Calculated properties

Crystal, Theory, Remark, Minimum energy thermochemically required for the reaction at 0 K [eV]
gas-phase dipolar dissociation e⁻ + AlCl3(OH2) → AlCl3⁻ + H2O⁺ + e⁻, PBE0-D3(BJ)//ωB97X-D3(BJ), not checked against measurements, 12.06